First-principles data

When gaseous MoOF2 (name: difluorooxomolybdenum) is calculated with G0W0@ωB97X-D3(BJ)//ωB97X-D3(BJ) (remark: not checked against measurements), the ionisation energy of occupied level 13, counted from the highest, degenerate levels grouped is 29.2 eV and the ionisation energy of occupied level 14, counted from the highest, degenerate levels grouped is 36.0 eV. When subsurface interstitial F in stepped Ir(211) (the most weakly bound atom of an adsorbed layer of 9.6 F atoms/nm² (7 per cell), with the others left on the surface, most stable site up to 2.15 Å deep) is calculated with RPBE on rescaled rev-vdW-DF2 geometries (remark: the same calculation in rev-vdW-DF2 missed its lab check on pure metals; metastable, as a structure with a displaced host atom lies over 1 eV lower), the energy referenced to fluorine adsorbed on the surface is 5.27 eV. When Ca on Sn's site in rutile SnO2 (P42/mnm) (net spin 2 μB at charge +2 and 3 μB at charge +1, in a metastable form at charge +2) is calculated with HSE06 (remark: may be a broken-symmetry spin state; the spin is unsure; one charge would lose its carrier to a band; the carrier changes its orbital on the way; from an extrapolated curve; such barriers missed their lab check, and real ones can be far lower), the classical hole capture barrier at charge +1 from the configuration coordinate diagram is 0.29 eV and the Marcus barrier height for hole trapping at the defect with charge +1 is 0.27 eV. When Nb on Zr's site next to interstitial O in monoclinic ZrO2 (P21/c) (charge 0, spin 1/2, about C1 symmetry, nucleus: O with 3 Zr at 2.06 to 2.12 Å, 4.41 Å from the atom with the most spin) is calculated with r²SCAN on HSE06 geometries (remark: this charge is never the stable one; in a test radical the isotropic part was over 25% off the all-electron value), the isotropic ¹⁷O hyperfine constant A_iso is -6.94 MHz and the electron–nuclear dipolar coupling constant T for ¹⁷O (A∥ = A_iso + 2T) is -3.78 MHz. We ran PBEsol on r²SCAN geometries on one impact of a neutral 50 eV Kr atom on clean Si(100) surface with the p(2×2) buckled-dimer reconstruction (incident along the normal, aimed at a point 0.1 Å from the highest Si atom, on a line that passes 0.10 Å from Si at the top and 1.82 Å from Si 1.4 Å below the top, slab at 0 K, at the moment of the greatest force on the projectile) (remark: not checked against measurements; one trajectory, not a mean) and found that its potential energy relative to the slab at rest and the projectile at infinity is 11.39 eV. When the aqueous cleavage of the Si-O bond of SiF-O at a corner of the cage Si4O6, whose other corners bear H (a cluster model of SiO2) by water (helped by H3PO4) (3 further explicit waters, etchant at 1 mol/L, an alternative to the lowest path found, associative path) is calculated with LC-ωPBE-D3(BJ)/SMD//B3LYP-D4 (remark: this method missed its lab check), the Gibbs free energy barrier at 25 °C (largest rise from the reactants or any preceding minimum) is 36.5 kJ mol⁻¹. When an In atom (bonded to 6 O; 3.25 Å from the defect) at an O vacancy holding one H (charge -1; as H on metal; the missing O was bonded to 1 In and 3 Ga; nearest metals Ga at 1.7 Å, Ga at 1.9 Å, Ga at 2.2 Å, In at 2.5 Å and Ga at 3.4 Å) in amorphous In-Ga oxide (In:Ga = 1:2) is calculated with HSE06 on r²SCAN geometries (remark: such values missed their lab check, which had only other elements; a learned potential made the glass; it may ionize in a larger cell; metals trap two of the electrons, and in HSE06 such forms are almost never as stable as charge +1), the ¹¹⁵In NMR quadrupolar coupling parameter C_Q is -179 MHz. When a defect pair of an O atom occupying a C lattice site and a N atom occupying a C lattice site in 4H-SiC (on the hexagonal site of C and the quasi-cubic site of C, net spin 1 μB at charge 0 and 0 μB at charge -1, in a metastable form at charge -1) is calculated with r2SCAN (remark: one charge is never the lowest (negative U); one charge would lose its carrier to a band; this method missed its lab check), the acceptor ionization energy (-1/0) is 2.69 eV and the (-1/0) defect level below the bottom of the conduction band is -0.09 eV.